First-principles data

PET-OMat-S (machine-learned potential) gives antimony substituting for tellurium (3-fold site) in a sheet of GeBi2Te4 (substitution level 1/16) a ΔE_sub of 0.72 eV.